DFT results

Calculations on the Si-H bond of Si(SiH3)2(OH)-H, a model cluster for silicon, oxidized by aqueous H2O2 in the presence of F⁻ (3 further explicit waters, etchant at 1 mol/L, its parts already together, multistep oxidation) with ωB97M-V/C-PCM//B3LYP-D4 (remark: this method missed its lab check; in ωB97M-V/SMD it lies below a neighboring minimum, so is no barrier from that side) yield a G(TS1) − G(separated reactants) for Si–O bond formation with H transfer at 25 °C of 41.8 kJ/mol.
With harmonic transition-state theory on rev-vdW-DF2, we obtain for the reaction AlH3(N(CH3)3)* → AlH2(N(CH3)3)* + H* on Al-terminated γ-TiAl(110) precovered with 7.3 Br per nm² (1.37 nm² cell) (remark: this method missed its lab check on clean surfaces' barriers; the layer has a lower arrangement that the search missed; the surface itself rearranges; counts from the reactant's rearranged layer; the top may be too high, as its layer is in a higher form than the reactant's; may include a further rebuilding of the surface; any barrier to entering the layer is left out; may be too fast, as any rise to the separated fragments isn't counted) a log10 of the reactive sticking probability at 300 °C, assuming no blocking by the layer of 0.0.